Simulation summary

Within DFT (r2SCAN), Sc₃InAl₂N₆ (space group P3̄m1, trigonal) is found to have an electron effective mass m* of 0.50 m_e.
Within DFT (PBEsol), K₄Ta₃NbO₁₂ (space group Im3̄m, cubic) is found to have an electron effective mass m* of 0.39 m_e.
Within DFT (PBEsol), Cu₂MnSiSe₄ (space group Fmm2, orthorhombic) (remark: doubtful) is found to have an electron effective mass m* of 0.28 m_e.
Within TASK, Ba₂SrS₃ (space group P3̄m1, trigonal) is found to have an electron effective mass m* of 0.44 m_e.